Calculated properties

## Tl2GaAlO4 [R3]
HSE06 hybrid DFT results
calculated electronic band gap: 3.45 eV